DFT results

TaNbW6 (P4/mmm), neutral W vacancy (site 1 of 3), 32-atom cell by OFR2 → mean density of states in a window of roughly ±0.4 eV centred on EF 0.601 states/eV per atom